Computed values

Calculations on rhombohedral GaSb3STe5 (space group #160) (under 2 GPa pressure) with HSE06 hybrid DFT yield a theoretical band gap of 0.00 eV.
Calculations on rhombohedral ordered Ge0.75Si0.25 (space group #160) (biaxial ε∥ = -1%, (0001) plane) with HSE12 yield a theoretical band gap of 1.16 eV.
Experiment gives unstrained BaTiO3 (tetragonal, P4mm) a band gap of 3.2 eV (approximate). Calculations on orthorhombic barium metatitanate (shear strain of +4.5% between the [010] and [001] directions) with HSE06 hybrid DFT (remark: doubtful: the cell may not be fully relaxed) yield a theoretical band gap of 3.35 eV.
Calculations on In4Se3S (space group Pm) with HSE06+D3(BJ) yield a theoretical band gap of 1.25 eV.